| Compound | Symmetry | Functional | Theoretical band gap [eV] |
|---|---|---|---|
| Hf2O8TiZr | Pmm2 | DFT-PBE | 2.7 |